| Crystal | Case | Functional | Remark | Stable charge across the gap of 4H-SiC [e] |
|---|---|---|---|---|
| interstitial oxygen near the interfaces of SiO2 with the two polar faces of 4H-SiC (model 3) | 1.0 Å into the amorphous SiO2 from interface 1, the Si face, (0001), of 4H-SiC against SiO2, bonded to 2 Si at charge 0, bonded to 2 Si at charge -2 | TASK | one site in one model; shallow levels aren't counted; the defect moves or rebonds away from this site | 0.00 |